Simulation summary

V5CrC4 [Cm]
functional: PET-OMat-S (machine-learned potential)
transverse wave speed c$_{T}$ in a polycrystalline solid: 4.742 km s⁻¹
Debye temperature from elastic constants: 737.2 K

La4TeSe2S5 [P1]
functional: PET-OMAD-S (machine-learned potential)
transverse wave speed c$_{T}$ in a polycrystalline solid: 1.683 km s⁻¹
Debye temperature from elastic constants: 193.7 K

NiPd$_{5}$InSn [Amm2]
functional: MACE-MPA-0 (machine-learned potential)
transverse wave speed c$_{T}$ in a polycrystalline solid: 2.004 km s⁻¹
Debye temperature from elastic constants: 266.3 K

SrCaBi$_{2}$O$_{6}$ [R3]
functional: GGA-PBEsol
transverse wave speed c$_{T}$ in a polycrystalline solid: 2.671 km s⁻¹
Debye temperature from elastic constants: 357.4 K